DFT results

r2SCAN meta-GGA predicts that an O vacancy with added Se near the interface of amorphous Al2O3 on amorphous InGaZnO4 (0.6 Å into the amorphous Al2O3 from interface 1) (remark: one site in one model; a lower structure may be missing; the passivant doesn't stay bonded at the defect; includes a wider rearrangement of the stack; its depth differs with its charge; not checked against measurements) has a binding energy of Se relative to a free Se atom (positive if bound), Fermi level at the VBM of amorphous InGaZnO4 of 1.80 eV and a binding energy of Se relative to a free Se atom (positive if bound), Fermi level at midgap of amorphous InGaZnO4 of 0.29 eV.
HISS gives Se-decorated O vacancy near the interface of amorphous SiO2 on amorphous InGaZnO4 (interface model 2) (within non-crystalline InGaZnO4, 1.2 Å from interface no. 1) (remark: one site in one model; includes a wider rearrangement of the stack; not checked against measurements) a binding energy with respect to atomic Se (positive = exothermic binding), q = +1 → +1 of 3.02 eV.